DFT results

When BaPbLuTaO$_{6}$ (R3, #146) is calculated with DFT (r2SCAN), the computed minimum direct band gap is 4.19 eV.